Simulation summary

AlGaSb2O8 [P2] was studied in SCAN (remark: doubtful: it includes the strain energy of another functional's geometry), where its E_mix (ref. GaSbO4 and AlSbO4, both Pnc2) equals 0.727 meV atom⁻¹.